First-principles data

interstitial O at the (101)[010] symmetric tilt grain boundary in θ-CuAl2, one solute atom per 0.92 nm²; RPBE (remark: not checked against measurements; a lower structure of the clean boundary exists); segregation energy for the energetically preferred site, interstitial solute in bulk CuAl2 as reference (negative = stable segregation) -0.51 eV